SrZrO3-based perovskite alloy with 1 Zn on the Zr sublattice and 2 La on the Sr sublattice per 8 formula units, 0 K clamped monodomain response, lowest-energy atomic arrangement found, zero-stress geometry in P1, axes a_pc ≤ b_pc ≤ c_pc by r2SCAN+rVV10 with PBEsol's Born charges and ε∞ (remark: this method missed its lab check; the cell is polar, so this may be a frozen ferroelectric's response) => static relative permittivity ε_r (lowest principal value) 30.8, middle eigenvalue of the static dielectric tensor 31.1, highest principal value of the static permittivity tensor 34.9
(001)-stacked superlattice of perovskite-structured BaTiO3 and BaSnO3, 3 and 1 cation planes in turn, stress-free, space group Amm2, pseudocubic axes a ≤ b, single domain at 0 K and fixed strain by r2SCAN+rVV10 with PBEsol's Born charges and ε∞ (remark: this method missed its lab check; the cell is polar, so this may be a frozen ferroelectric's response) => static relative permittivity ε_r (lowest principal value) 21.3, middle eigenvalue of the static dielectric tensor 31.8, highest principal value of the static permittivity tensor 48.8
Ruddlesden-Popper Sr4Zr3O10, (001) film at +2% biaxial strain, space group P21/c, the ideal Ruddlesden-Popper cell's axes a ≤ b, single domain at 0 K and fixed strain by DFT (PBEsol) (remark: not checked against measurements; the Ruddlesden-Popper cell can't hold tilts that may lower it) => static relative permittivity ε_r (lowest principal value) 20.5, middle eigenvalue of the static dielectric tensor 39.3, highest principal value of the static permittivity tensor 64.1
perovskite-type SrZrO3 co-doped on the Zr sublattice with 1 Sc and 1 Nb per 8 formula units, lowest-energy ordering found, zero-stress cell, space group P-1, pseudocubic lattice parameters a ≤ b ≤ c, single domain at 0 K under fixed strain by r2SCAN+rVV10 with PBEsol's Born charges and ε∞ (remark: this method missed its lab check) => static relative permittivity ε_r (lowest principal value) 36.1, middle eigenvalue of the static dielectric tensor 38.7, highest principal value of the static permittivity tensor 45.1
Ruddlesden–Popper (RP) compound Ca4Hf3O10, (001) layer, 0% equibiaxial strain, P21/c monodomain, Ruddlesden-Popper aristotype axes a ≤ b, constant-strain conditions at 0 K by DFT (PBEsol) (remark: not checked against measurements; the Ruddlesden-Popper cell can't hold tilts that may lower it) => static relative permittivity ε_r (lowest principal value) 21.8, middle eigenvalue of the static dielectric tensor 25.8, highest principal value of the static permittivity tensor 26.1